crystal & space group & system & theory & remark & result \\
\hline
Fe on Zr's site in free-standing monolayer 1T-ZrSe2 & - & - & HSE & - & stable defect charge q (EF = midgap) -1 e; largest stable q (signed) 0.00 e; stable charge state, min. -2 e \\
the reaction Ta(N(CH3)2)2* → Ta(N(CH3)2)* + N(CH3)2* on Al-terminated Al3Ta(110) precovered with 17.2 Al per nm² & - & 1.4 nm² cell & rev-vdW-DF2 & this method missed its lab check on clean surfaces' barriers; the surface itself rearranges; an adsorbed state may be short-lived; a lower path, on which other bonds change too, may exist & reverse reaction barrier with respect to separately adsorbed products 1.05 eV \\
alpha-Al2O3 & R-3c & Mg on Al's site next to Y on Al's site, charge +1, spin 1, about C1 symmetry, nucleus: Y with 8 O at 2.07 to 3.04 Å, part of the defect, 3.11 Å from the atom with the most spin & HSE & - & atomic spin population (Voronoi partitioning) 0.012 electrons; s-orbital spin population in the atom's PAW sphere 0.002 electrons; local p-channel spin population (PAW-sphere projection) 0.020 electrons; d-projected spin magnetization within the atom's PAW sphere 0.014 electrons; f-projected spin magnetization within the atom's PAW sphere 0.004 electrons \\
beta-Ga2O3 & C2/m & Ca on Ga's site next to a vacancy of O, on the O site with 3 Ga neighbours at a mean 1.91 Å and the Ga site with 6 O neighbours at a mean 2.00 Å, net spin 1 μB at charge +2 and 0 μB at charge +1, in a metastable form at charge +2 & HSE & - & (+/2+) CTL above the VBM 0.24 eV; (+/2+) CTL below the CBM 3.97 eV \\
uncovered (111) face of CoSi2 with a terminal silicon–cobalt–silicon trilayer & - & C atom (bonded to 3 H and N; one of 2 alike) of intact adsorbed SiH3(NMe2), 0.91 nm⁻² coverage & RPBE ΔSCF on r2SCAN+rVV10 geometries & its lab check passed, but had no case like this; at best metastable, as a reacted form is lower & C 1s core-level binding energy relative to EF (calibrated against one experimental peak) 285.78 eV \\
cubic scandium sesquioxide & Ia-3 & point defect Re(Sc), site 8a, first coordination shell 6 × O, average site–O distance 2.12 Å & r²SCAN & - & closest rhenium–oxygen distance, charge state 0 2.12 Å; off-center displacement of Re (charge state 0) 0.00 Å; closest rhenium–oxygen distance, charge state -1 2.15 Å; off-center displacement of Re (charge state -1) 0.18 Å; closest rhenium–oxygen distance, charge state -2 2.19 Å; off-center displacement of Re (charge state -2) 0.32 Å \\
α-cristobalite SiO2(101) with 4.9 single silanols per nm² & - & O atom (in C4H12NO3Si; bonded to H and O; donating an H bond to O) of the adsorbed product of the step O-SiH2(NEt2)* + O3 → O-SiH2(NEtCHMe-OOOH)* (earlier: SiH2(NEt2)2 binds at O-H and loses NEt2 as HNEt2), coverage 0.61 per nm² & PBEsol ΔSCF on r2SCAN+rVV10 geometries & its lab check passed, but had no case like this; the product may have lower forms; less sure, as electrons probably drifted into a level that the hole pulls down & O 1s core-level binding energy (CLBE, from the surface's pre-adsorption vacuum level, aligned to one measured peak) 539.32 eV; O 1s core-level shift with respect to the substrate line 1.38 eV \\
pristine MgO(100) surface & - & ligand transfer O* + CF4 → O-CF3* + F*, which hands F to a top Mg atom (originally bonded to 5 O), 1.41 nm² surface cell & rev-vdW-DF2//r2SCAN+rVV10 & not checked against measurements & intrinsic barrier from the adsorbed state 2.16 eV; transition-state energy relative to the separated reactants 2.00 eV; Eb,rev 2.47 eV; max_(i<j) (Ej − Ei) along the reaction path 2.16 eV \\
sphalerite (zinc monosulfide) & - & point defect S(Zn), charge +2, Cs symmetry, local vibrational mode: the highest of 3 found about its light atoms, mainly a stretch of S-S & PBEsol at r2SCAN's lattice & the structure may be metastable in r2SCAN; the ground state's spin is unsure; the defect has a further local mode, which wasn't calculated & harmonic vibrational frequency (64-site supercell, single k-point) 520 cm⁻¹ \\
hydroxylated wurtzite ZnO(0001), with 5.6 bridging OH per nm² & - & F atom (bonded to Mo, and to Zn of the surface) of intact adsorbed MoF6, coverage 0.92 per nm² & r2SCAN ΔSCF on r2SCAN+rVV10 geometries & its lab check passed, but had no case like this; the slab has an unscreened polarization field; partly dissociated, with a bond stretched by over 18%; the slab's own field lowers the top's lines by roughly 0.2 eV against the substrate's; a bond of the surface opens & F 1s core-level binding energy (CLBE, from the surface's pre-adsorption vacuum level, aligned to one measured peak) 687.22 eV \\
dissociative electron attachment to gas-phase AsCl2(NiPr2) producing AsCl2⁻ and NiPr2 & - & - & r2SCAN-D4//ωB97X-D3(BJ) & not checked against measurements; a ground state's spin is unsure & thermochemical onset at 0 K 0.68 eV \\
SiH2Cl2 adsorbed on the Ni/Si-terminated (111) surface of NiSi precovered with 1.9 Me-amd per nm² & - & 1.54 nm² cell, Me-amd: N,N'-dimethylacetamidinate & rev-vdW-DF2 & an adsorbed state may be short-lived; the search may have missed a lower arrangement of the layer & q_Bader(ads) -0.07 e; change in surface work function after adsorption 0.05 eV; highest harmonic vibrational frequency of the adsorbate 2236 cm⁻¹ \\
amorphous indium gallium zinc oxide with an atomic ratio of In:Ga:Zn = 10:1:1 & - & O atom (bonded to 3 In and 1 Zn; 3.96 Å from the defect) at an O vacancy with one H 2.1 Å away (charge -1; as H on metal; the missing O was bonded to 3 In and 1 Zn; the metals nearest to the vacant site are In at 1.6 Å, In at 1.8 Å, Zn at 2.4 Å, In at 2.8 Å and In at 3.5 Å) & LAK on r2SCAN geometries & such values missed their lab check; a learned potential made the glass; it may ionize in a larger cell; metals trap two of the electrons, and in HSE06 such forms are almost never as stable as charge +1; the sign means little, as η is near 1 & C_Q (e²qQ/h) of ¹⁷O 1.47 MHz \\
the reaction TiCpCl3(g) + 7 SiH2I2(g) → TiSi2(s) + CpH(g) + 7/2 SiI4(g) + 3/2 SiCl2(g) + 13/2 H2(g) & - & - & ωB97M-V with measured sublimation enthalpies and rev-vdW-DF2's formation energy of the solid & this method missed its lab check & ΔH_rxn(298 K) 1.94 eV \\
wurtzite AlN & P63mc & interstitial Al, charge +3, Cs symmetry, atom: the defect's Al, with 5 N and 5 Al as neighbours & r²SCAN & - & on-site IFC along the stiffest principal axis (rest of the lattice fixed) 27.2 eV/Å²; on-site IFC (intermediate axis, other atoms fixed) 17.2 eV/Å²; on-site force constant along the softest direction (all other atoms fixed) 15.9 eV/Å² \\
single H atom adsorbed on Rh(100) & - & - & transition-state theory on RPBE with r2SCAN+rVV10's prefactor & the same calculation in r2SCAN+rVV10 missed its lab check on barriers; only a scale, as the barrier is under 3 kT & adatom hop rate per path along the easy diffusion direction at 25 °C 5.7e+12 s⁻¹; adatom hop rate per path along the easy diffusion direction at 100 °C 6.5e+12 s⁻¹; adatom hop rate per path along the easy diffusion direction at 250 °C 7.8e+12 s⁻¹; adatom hop rate per path along the easy diffusion direction at 400 °C 9e+12 s⁻¹ \\
GaN (gallium mononitride) & - & Mn(Ga)-S(N), Cs-symmetric defect, net charge +1 & HSE06 at r2SCAN's lattice & - & average distance between the defect S atom and 3 neighboring Ga atoms 2.244 Å \\
shorted MIM capacitor with a wurtzite Al0.67Sc0.33N(0001) dielectric and Mo(110) electrodes & - & 8 cation planes thick, ordered alloy with zigzag chains of the rarer cation, bcc Mo strained to fit the film, single domain, with 1/3 O added for each outermost cation at its top interface, polarized toward the top interface & PBEsol on r2SCAN+rVV10 geometries & not checked against measurements; an interface reacted; includes any change in the interface's reconstruction & excess-oxygen formation energy at the initially stoichiometric interface (uncorrected, chemical potential set by O2 at 0 K) -4.30 eV per O added \\
Co cluster of 3 atoms on the Si(111) surface, each top Si site bearing a single CH3 & - & unreacted adsorbed state & r2SCAN+rVV10 & this method missed its lab check; may include a change of the surface itself; an atom lies within the surface; the lowest form lies wholly beneath the top layer; the two forms lie at unlike depths, so it's no preference of shape; the flat form isn't level & energy change on going from the flat-lying to the heaped or upright form 3.22 eV \\
SiO2 on polar GaN surfaces & - & O atom (bonded to 1 Si at 1.62 Å and 1 Ga at 1.82 Å with an angle of 125°; 2.7 Å from the defect's centre; 1.0 Å into the amorphous SiO2 from the interface at the Ga face (0001) of GaN) at an O vacancy (charge 0; 0.7 Å into the amorphous SiO2 from the interface at the Ga face (0001) of GaN) in a stack & PBEsol ΔSCF on HSE06 geometries & atoms' shifts narrowly missed their lab check; one small model of the interface & O 1s chemical shift relative to the same atom in the absence of the defect -0.25 eV; initial-state contribution to the O 1s core-level shift relative to the same atom without the defect 0.05 eV; ΔEB^final(O 1s), screening term only, vs. the same atom without the defect -0.30 eV \\
first transition state in the aqueous cleavage of the Si-O bond of SiF-O at a corner of the prism Si6O9, on the edge between its two triangles, whose other corners bear H (a cluster model of SiO2) by water (helped by H3PO4) & - & 3 further explicit waters, etchant at 1 mol/L, associative path; at this point: Si-O forms & B3LYP-D4/C-PCM & - & silicon–oxygen separation along the bond to the leaving group 1.629 Å; magnitude of the imaginary vibrational frequency 95 cm⁻¹; length of the forming Si–O bond 2.312 Å; ∠(incoming group···central atom–leaving group) 80 deg \\
Ga3AlP4 & P-43m & interstitial As, an ordered alloy & DD-RSH-CAM & a lower state may be missing; a charge may not be stable; the guest may have taken a host atom's site; this method missed its lab check & (+/3+) CTL above the VBM 0.03 eV; (+/3+) CTL below the CBM 2.35 eV \\
regular N atom (as a self-trapping site) near the interface of SiO2 on Si3N4 & - & d = 3.1 Å from interface 1 into a-Si3N4, local coordination 3 × Si & HSE & one site in one model; the glass itself may hold the carrier; this method missed its lab check; includes rebonding & vertical charge transition level above the VBM of amorphous Si3N4 (charge -2 → -1) 1.98 eV; energy gained by relaxing the defect in charge state -1 from the geometry of charge state -2 1.88 eV; total mass-weighted displacement, -1/-2 8.5 amu^½ Å \\
reaction Ru(Me-amd)2(CO)2* → Ru(Me-amd)(CO)2* + Me-amd* on Ru(10-15) precovered with 1.8 Me-amd per nm² & - & 1.69 nm² cell, Me-amd: N,N'-dimethylacetamidinate & r2SCAN+rVV10//rev-vdW-DF2 & the same calculation in rev-vdW-DF2 missed its lab check on clean surfaces' barriers; the barrier may be far too high, as the path may not begin at the reactant's lowest pose; it binds differently on the clean surface & transition-state destabilisation relative to the clean surface, both energies referenced to the gas (positive = less stable) 2.02 eV \\
amorphous SiOCN with 11% H (modelled as Si40O40N18C10H14) & - & reaction Si-C + CH3OH → Si-OCH3 + H-C of one molecule with one Si-C bond, at one 1.98 Å bond picked for a low transition state and for a low product, with the attacked Si bonded to 2 O, 1 N and 1 C, and the leaving C to 2 H and 2 Si at angles of 97°, 109° and 140° to the bond, before the molecule comes & r2SCAN+rVV10 & the glass is a bond-switching model & Bader charge on the attacked Si atom 3.04 e; atoms-in-molecules (AIM) net charge of the leaving carbon -1.33 e \\
a-Ga-Zn-O (cation ratio Ga:Zn = 2:1) & - & O atom (bonded to 2 Ga and 1 Zn; 3.00 Å from the defect) at an O vacancy (charge 0; the missing O was bonded to 2 Ga and 1 Zn; nearest metals Ga at 1.4 Å, Ga at 1.7 Å, Zn at 2.1 Å, Ga at 3.5 Å and Ga at 3.8 Å) & HSE06 on r2SCAN geometries & such values missed their lab check; a learned potential made the glass & C_Q (e²qQ/h) of ¹⁷O 5.21 MHz \\
SiH2I2* → SiH2I* + I* on the Mo/Si-terminated (110) surface of tetragonal MoSi2 & - & - & harmonic transition-state theory on r2SCAN+rVV10//rev-vdW-DF2 & the same calculation in rev-vdW-DF2 missed its lab check on barriers; it probably has a faster way to split; further bonds break past the saddle & log10 of the forward rate constant in s⁻¹ at 200 °C 10.7; log10 of the forward rate constant in s⁻¹ at 300 °C 11.0; log10 of the forward rate constant in s⁻¹ at 400 °C 11.3; log10 of the reverse rate coefficient in s⁻¹ per surface site at 300 °C, for unit coverages of the reacting species 10.3; base-10 logarithm of the reactive sticking coefficient at 300 °C 0.0 \\
gaseous TaEt & - & name: ethyltantalum & binary-encounter-Bethe (BEB) theory on G0W0 levels//ωB97X-D3(BJ) & not checked against measurements & ⟨σ_ion v⟩ for Maxwellian electrons at kT_e = 2 eV 2.4e-15 m³/s; ⟨σ_ion v⟩ for Maxwellian electrons at kT_e = 3 eV 1.1e-14 m³/s; ⟨σ_ion v⟩ for Maxwellian electrons at kT_e = 5 eV 4.1e-14 m³/s; ⟨σ_ion v⟩ for Maxwellian electrons at kT_e = 10 eV 1.4e-13 m³/s \\
additional S atom in a-Ti35Si22N43 & - & in one cell, at the most stable site, with nearby atoms Ti 2.44, Ti 2.48, Ti 2.51, Ti 2.56, N 2.72, Ti 2.77 Å away, without zero-point energy & RPBE on rescaled r2SCAN geometries & not checked against measurements; the glass itself settled at a site, which makes this unsure; a most stable site has a host atom moved to another place, and a lower one may have been missed; a learned potential made the glass & dissolution energy per atom from gaseous triplet S2 at the most stable site -1.58 eV \\
elementary step CHCHNH2* + * → CHCHNH* + H* on NiAl(100) with Al termination & - & - & RPBE//rev-vdW-DF2 & - & reaction barrier measured from the adsorbed reactant 1.14 eV \\
RhAl (rhodium aluminide) & Pm-3m & V_Rh–He complex & RPBE on rescaled r2SCAN geometries & not checked against measurements & log10 of the vacancy-to-host-atom ratio at which half of the helium is trapped at 100 °C -51.0; log10 of the vacancy-to-host-atom ratio at which half of the helium is trapped at 400 °C -27.9; log10 of the vacancy-to-host-atom ratio at which half of the helium is trapped at 800 °C -17.2 \\
N2 adsorbed on Mo(110) already carrying 2.7 CH2CHCH2 adsorbates per square nanometre & - & surface cell area 1.12 nm² & rev-vdW-DF2 & - & d(N_ads–Mo_surf), shortest 2.06 Å; N-N bond length of the adsorbed species 1.33 Å \\